Compound; Symmetry; Theory; Remark; Energy of mixing from GaP and AlP in the P63mc structure [meV/atom]
AlGa₅P₆; P31m, no. 157; HSE06+D3(BJ); doubtful: it includes the strain energy of another functional's geometry; 1.553